Simulation summary

HSE06+D3 gives C₇H₈Cl₂O₄ (space group C2) (at a pressure of 4 GPa) a calculated band gap Eg of 5.18 eV.
HSE06 gives In₂AsPS₆ (space group Pmmm) a calculated band gap Eg of 1.93 eV.
HSE06 gives Zn₄SeTe₂S (space group Cm) a calculated band gap Eg of 1.83 eV.
HSE06 gives CdHg₃Zn₄Se₈ (space group P3m1) (-0.8% (10-10) biaxial strain) a calculated band gap Eg of 0.70 eV.
HSE06 predicts that Ni2B (space group I4/mcm) has a calculated band gap Eg of 0.00 eV. In the lab, it shows a band gap of 0 eV (metallic, no gap).
LDA gives PtGa (space group Pm-3m) a calculated band gap Eg of 0.00 eV. In experiments on PtGa (B20, P213), the band gap is 0 eV (a metal, no gap).
evGW0@r2SCAN predicts that PbSn₂Mg₂Te₅ (space group I4mm) has a calculated band gap Eg of 0.63 eV.
PBEsol predicts that CaTiSeO₆ (space group P312) (at the lattice parameters of CaGeSeO₆) has a calculated band gap Eg of 2.15 eV.
r2SCAN predicts that AuS₂TaO₇ (space group Cmcm) (at the lattice parameters of AgS₂TaO₇) has a calculated band gap Eg of 1.70 eV.
optPBE-vdW gives Mn₃Fe₂Co₂ (space group R3m) a calculated band gap Eg of 0.00 eV.
HSE06 predicts that NbNi₂Si₂ (space group I4/mmm) has a calculated band gap Eg of 0.00 eV.
r2SCAN+rVV10 predicts that MgCoSn₂O₆ (space group R3) has a calculated band gap Eg of 1.10 eV.